Calculated properties

Formula; Space group; Case; Theory; Remark; Result
FeMgPd₆; P4/mmm, #123; -; LDA; -; "electronic density of states near the Fermi level (within about 0.2 eV) 0.911 states/eV per atom; spin polarization P close to the Fermi level -4.41 %; largest atomic spin magnetic moment 3.047 Bohr magnetons; MAE (positive for easy axis) 0.003 meV per atom; MAE per unit volume (positive for easy-axis anisotropy) 0.038 MJ/m³; orbital part of the moment on the most strongly magnetic element 0.084 Bohr magnetons"
L12 Pd₃Ti; -; -3% biaxial strain parallel to (111); GW (G0W0 from PBE); -; "electronic density of states near the Fermi level (within about 0.2 eV) 0.272 states/eV per atom; average v_F 3.121 10⁵ m/s"
AsGa₃P₂; Immm, #71; constrained to the In₃P₂As lattice; mBEEF; -; electronic density of states near the Fermi level (within about 0.2 eV) 0.609 states/eV per atom
YPdAu4; R3m; -; PBEsol; -; electronic density of states near the Fermi level (within about 0.2 eV) 0.476 states/eV per atom
MoNb₄Ta₂; C2/m, #12; -; WC; -; electronic density of states near the Fermi level (within about 0.2 eV) 1.153 states/eV per atom
Al₅Co₂Ni₂Pt; P4mm, #99; -; mBEEF; -; electronic density of states near the Fermi level (within about 0.2 eV) 0.440 states/eV per atom
Ag₃Pt₄Sn; I4/mmm, #139; -; HSE06; -; electronic density of states near the Fermi level (within about 0.2 eV) 0.296 states/eV per atom
Fe₂Mn₃Ni₂; Imm2, #44; -; r²SCAN; -; "electronic density of states near the Fermi level (within about 0.2 eV) 0.926 states/eV per atom; spin polarization P close to the Fermi level -21.22 %; largest atomic spin magnetic moment 3.190 Bohr magnetons"
CdSe; Fm3̄m, #225; -0.75% uniaxial strain parallel to [001]; OFR2; -; "electronic density of states near the Fermi level (within about 0.2 eV) 0.261 states/eV per atom; average v_F 3.584 10⁵ m/s; energy difference ΔE with respect to the unstrained lattice 0.531 meV per atom; σ (uniaxial, tension positive) -0.821 GPa"
Rb2AgF5; P4/mmm; -; LDA; -; electronic density of states near the Fermi level (within about 0.2 eV) 0.562 states/eV per atom
Fe₃MnPdPt₅; Pmm2, #25; -; PBEsol+SOC; not the ground state; "electronic density of states near the Fermi level (within about 0.2 eV) 0.924 states/eV per atom; largest atomic spin magnetic moment 3.527 Bohr magnetons; magnitude of the largest atomic orbital magnetic moment 0.065 Bohr magnetons"
CuPdSn₄; P4/mmm, #123; +1.5% [001] uniaxial strain, lateral dimensions fixed; r2SCAN+SOC; -; "electronic density of states near the Fermi level (within about 0.2 eV) 0.324 states/eV per atom; energy difference ΔE with respect to the unstrained lattice 1.529 meV per atom; σ (uniaxial, tension positive) 1.633 GPa"